First-principles data

unsupported (011) nanosheet comprising 8 cationic layers of orthorhombic Pca21-HfO2, c as the polar axis, biaxial strain of +1.5%, no adsorbates by r²SCAN+rVV10 (remark: not checked against measurements; it may have no barrier to the lower form; only metastable) => average bond length in cation layer 7 from the positive polar surface 2.120 Å, average bond length in cation layer 8 from the positive polar surface 2.080 Å
unsupported (011) nanosheet comprising 8 cationic layers of orthorhombic Pca21-ZrO2, biaxially strained by +1.5%, positive and negative faces capped with OH⁻ and H⁺ respectively, 1 of each per 39 Å² cell, polar axis [001] by r²SCAN+rVV10 (remark: not checked against measurements) => average bond length in cation layer 7 from the positive polar surface 2.162 Å, average bond length in cation layer 8 from the positive polar surface 2.099 Å